crystal  system  method  remark  ion-clamped dielectric constant in the a direction  ε^∞_bb  high-frequency relative permittivity parallel to the c axis
perovskite cell of 4 SrTiO3 units with co-substitution of 1 Sr by La and 1 Ti by Al  lowest arrangement found, (001) film clamped to the lattice of SrVO3, space group P2, pseudocubic axes a ≤ b  DFT-LDA  the same calculation in PBEsol on the r2SCAN+rVV10 structure missed its lab check; for one orientation of the dopants  5.65  5.79  5.69
TiO2 in the rutile structure with Ti partially replaced by Be and Ta (1 and 2, respectively, in 16 formula units)  most stable configuration found, cell and ions fully relaxed, Cm symmetry, ideal rutile axes (a ≤ b)  DFT (PBEsol)  the same calculation in PBEsol on the r2SCAN+rVV10 structure missed its lab check; the rutile cell is partly reconstructed; the rutile cell can't hold a distortion that may lower it  6.56  6.64  7.68
perovskite-type BaTiO3 with 1 Ba atom and 1 O atom removed from a cell of 8 formula units  minimum-energy configuration among those sampled, fully optimized, Cm symmetry, a ≤ b ≤ c in pseudocubic notation  DFT (PBEsol)  the same calculation in PBEsol on the r2SCAN+rVV10 structure missed its lab check  6.00  6.00  5.34
anatase TiO2 with 1 Zn for Ti and 1 W for Ti in 8 formula units  lowest arrangement found, stress-free, space group P-42m, the ideal anatase cell's axes a ≤ b  DFT (PBEsol)  the same calculation in PBEsol on the r2SCAN+rVV10 structure missed its lab check  6.50  6.50  5.92
GdScO3 perovskite  (001) layer biaxially strained by +2%, P21/m space group, pseudocubic a axis no longer than b  DFT (PBEsol)  the same calculation in PBEsol on the r2SCAN+rVV10 structure missed its lab check  4.91  4.66  4.92
rutile TiO2 with 1 Ce for Ti in 8 formula units  stress-free, space group P1, the ideal rutile cell's axes a ≤ b  DFT-LDA  the same calculation in PBEsol on the r2SCAN+rVV10 structure missed its lab check  6.91  6.92  8.25
rutile TiO2 with 1 Mg for Ti and 1 O vacancy in 8 formula units  lowest arrangement found, (110) film clamped to the lattice of RuO2, space group P1, the ideal rutile cell's axes a ≤ b  PBEsol on r2SCAN+rVV10 geometries  this method missed its lab check; for one orientation of the dopants  6.23  6.27  6.79
TiO2 in the rutile structure with Ti partially replaced by Al and Sb (2 and 2, respectively, in 8 formula units)  lowest arrangement found, stress-free, space group Cmmm, the ideal rutile cell's axes a ≤ b  DFT (PBEsol)  the same calculation in PBEsol on the r2SCAN+rVV10 structure missed its lab check  5.16  5.16  6.35
TiO2 (anatase, 16 f.u.) with 2 of the Ti sites occupied by Al and 1 of the O sites vacant  P1, one SQS, σ_ij = 0, ideal anatase frame with a ≤ b  DFT-LDA  the same calculation in PBEsol on the r2SCAN+rVV10 structure missed its lab check  6.26  6.05  5.73
rutile TiO2/GeO2 (100) superlattice  alternating 1 and 3 cation planes, zero stress, space group P2/m, ideal rutile axes  DFT (PBEsol)  the same calculation in PBEsol on the r2SCAN+rVV10 structure missed its lab check  4.92  4.90  5.72
rutile-phase TiO2 with 4 substitutional Te on the Ti sublattice per 8-formula-unit supercell  one special quasirandom structure, relaxed to zero stress, P1, a ≤ b in the ideal rutile setting  DFT (PBEsol)  the same calculation in PBEsol on the r2SCAN+rVV10 structure missed its lab check; functionals give different forms of the rutile cell  6.18  6.21  7.77
MgO:Be (rock salt, 1 Be_Mg in 16 f.u.)  (111) epitaxial film at a biaxial misfit strain of 0%, R3m phase, pseudocubic axes chosen so that a ≤ b ≤ c  DFT (PBEsol)  the same calculation in PBEsol on the r2SCAN+rVV10 structure missed its lab check  3.20  3.20  3.20
perovskite CaTiO3  (111) film clamped to the lattice of SrRuO3, space group Pc, pseudocubic axes a ≤ b ≤ c  DFT-LDA  the same calculation in PBEsol on the r2SCAN+rVV10 structure missed its lab check  6.25  6.25  6.11
Al-doped rutile TiO2 with 2 Al replacing Ti and 1 O vacancy per 8 formula units  lowest-energy configuration found, (101) film strained 50% of the way to the SnO2 lattice, space group P1, ideal rutile axes  DFT (PBEsol)  the same calculation in PBEsol on the r2SCAN+rVV10 structure missed its lab check  5.27  5.30  6.38
Sc-doped rutile TiO2 with 2 Sc replacing Ti and 1 O vacancy per 8 formula units  (110) film with in-plane lattice fixed to MoO2, most favorable arrangement found, space group Cm, No. 8, a ≤ b in the ideal rutile frame  DFT-LDA  the same calculation in PBEsol on the r2SCAN+rVV10 structure missed its lab check; for one orientation of the dopants  5.25  5.20  6.09
coherent, periodic (111) multilayer of perovskite-phase SrTiO3 and SrZrO3  1/3 cation-layer stacking, stress-free, P21/c symmetry, a_pc ≤ b_pc ≤ c_pc  DFT (PBEsol)  the same calculation in PBEsol on the r2SCAN+rVV10 structure missed its lab check  5.01  5.01  5.01
anatase-type TiO2 with Ti-site co-doping by 4 Sc and 4 Ta per 8 formula units  lowest-energy arrangement identified, zero stress, space group P2/c, ideal anatase cell setting with a ≤ b  DFT (PBEsol)  the same calculation in PBEsol on the r2SCAN+rVV10 structure missed its lab check  4.60  4.60  4.48
La-doped rutile TiO2 with 2 La replacing Ti and 1 O vacancy per 8 formula units  lowest-energy config. found, film: (001), biaxial strain: +2%, SG P1, axes: ideal rutile with a ≤ b  DFT (PBEsol)  the same calculation in PBEsol on the r2SCAN+rVV10 structure missed its lab check; the rutile cell is partly reconstructed  4.91  5.02  5.49
anatase cell of 16 TiO2 units with calcium replacing 1 of the titanium atoms and 2 H in the interstices  lowest in energy of the arrangements tried, cell shape and volume relaxed, space group C2, parent anatase cell axes with a ≤ b  DFT (PBEsol)  the same calculation in PBEsol on the r2SCAN+rVV10 structure missed its lab check  6.30  6.30  5.88
perovskite SrZrO3  (001) film at +1% biaxial strain, space group Pnma, pseudocubic axes a ≤ b  DFT-LDA  the same calculation in PBEsol on the r2SCAN+rVV10 structure missed its lab check  4.68  4.68  4.63
anatase TiO2 with 2 Si for Ti in 8 formula units  one quasi-random cell, stress-free, space group C2/m, the ideal anatase cell's axes a ≤ b  DFT-LDA  the same calculation in PBEsol on the r2SCAN+rVV10 structure missed its lab check  5.92  5.98  5.73
Ca3Zr2O7 member of the Ruddlesden-Popper homologous series  unstressed polar Cmc2₁ phase, ideal Ruddlesden-Popper axes with a ≤ b  DFT (PBEsol)  the same calculation in PBEsol on the r2SCAN+rVV10 structure missed its lab check  4.40  4.40  4.29
Sr-site-substituted SrHfO3 in the perovskite structure (6 Ca per 8 f.u.)  one special quasirandom structure relaxed to zero stress, space group P21/m, pseudocubic a ≤ b ≤ c  DFT (PBEsol)  the same calculation in PBEsol on the r2SCAN+rVV10 structure missed its lab check  4.40  4.45  4.48
rutile-phase TiO2 with 1 substitutional Sn on the Ti sublattice per 8-formula-unit supercell  P1 structure, (101) film constrained to the SnO2 lattice, directions refer to the ideal rutile unit cell  DFT (PBEsol)  the same calculation in PBEsol on the r2SCAN+rVV10 structure missed its lab check; for one orientation of the dopants  5.97  5.93  7.64
rutile TiO2 with 1 La for Ti and 1 Cl for O in 8 formula units  lowest arrangement found, stress-free, space group Imm2, the ideal rutile cell's axes a ≤ b  PBEsol on r2SCAN+rVV10 geometries  this method missed its lab check  5.81  5.81  6.49
perovskite cell of 8 CaTiO3 units with co-substitution of 4 Ca by La and 4 Ti by Al  one special quasirandom structure, stress-free, space group P1, pseudo-cubic axes ordered a ≤ b ≤ c  PBEsol on r2SCAN+rVV10 geometries  this method missed its lab check  5.29  5.27  5.33
Ti-site-substituted SrTiO3 in the perovskite structure (1 Zr per 4 f.u.)  biaxially strained (001) film, ε = -3%, space group P4, pseudo-cubic frame with a ≤ b  DFT (PBEsol)  the same calculation in PBEsol on the r2SCAN+rVV10 structure missed its lab check; for one orientation of the dopants  5.74  5.74  5.34
perovskite CaTiO3 with 3 Hf for Ti in 8 formula units  one quasi-random cell, stress-free, space group P1, pseudocubic axes a ≤ b ≤ c  DFT (PBEsol)  the same calculation in PBEsol on the r2SCAN+rVV10 structure missed its lab check  5.30  5.32  5.33
rock-salt MgO  (001) film at -2% biaxial strain, space group I4/mmm, pseudocubic axes a ≤ b  DFT-LDA  the same calculation in PBEsol on the r2SCAN+rVV10 structure missed its lab check  3.05  3.05  3.13
anatase-phase TiO2 with 2 Ti replaced by Y and 2 O replaced by F in a cell of 8 formula units  lowest-energy arrangement identified, zero stress, space group P-1, ideal anatase cell setting with a ≤ b  PBEsol on r2SCAN+rVV10 geometries  this method missed its lab check; the anatase cell is partly reconstructed  5.09  5.65  5.34
Ruddlesden-Popper Ca3Ti2O7  (001) film at 0% biaxial strain, space group Cmc21, the ideal Ruddlesden-Popper cell's axes a ≤ b  PBEsol on r2SCAN+rVV10 geometries  this method missed its lab check  5.52  5.52  5.25
rutile TiO2 with 1 Al for Ti and 1 interstitial H in 8 formula units  lowest arrangement found, (110) film clamped to the lattice of SnO2, space group P1, the ideal rutile cell's axes a ≤ b  PBEsol on r2SCAN+rVV10 geometries  this method missed its lab check  6.15  5.99  6.37